Calculated properties

Crystal & Space group & Method & K$_{0}$ [GPa] \\
\hline
triclinic Bi$_{3}$Sb$_{3}$S$_{4}$Te$_{5}$ & P1 & PET-OMAD-S+D3(BJ) (machine-learned potential) & 45 \\
Ag3LaGa2O6 & C2/m & PBEsol & 124 \\
tetragonal Cd$_{2}$HgSTe$_{2}$ & I$\bar{4}$m2 & PET-OMat-S (machine-learned potential) & 38 \\
Hf$_{2}$AlN MAX phase & - & PBEsol & 164 \\
tetragonal Co$_{3}$RuNi$_{2}$Ga$_{6}$ & I4mm & PET-OMat-S (machine-learned potential) & 166 \\
monoclinic ZrSnS$_{2}$Te$_{2}$ & Pm & rVV10 & 27 \\
monoclinic Cs$_{8}$S$_{2}$TeSe & C2/m & MACE-MPA-0 (machine-learned potential) & 16 \\
In2Ga3Sb5 & I-4m2 & PBEsol & 47 \\
orthorhombic V$_{2}$FePt$_{5}$ & Cmmm & MACE-MPA-0 (machine-learned potential) & 245 \\
triclinic Au$_{5}$BiS$_{4}$ & P$\bar{1}$ & PBEsol & 31 \\
monoclinic KZrO$_{3}$ & C2/m & r²SCAN & 107 \\
orthorhombic Pb$_{4}$Si$_{4}$Ge$_{3}$C$_{5}$ & Imm2 & PET-MAD-S 1.6 (machine-learned potential) & 74 \\